DFT results

r2SCAN predicts that Sr2InSi2 (space group Cmmm) has an atomic volume of 27 Å3/atom.
r2SCAN+rVV10 predicts that trigonal HgLa2I6 (space group #162) has an atomic volume of 49 Å3/atom.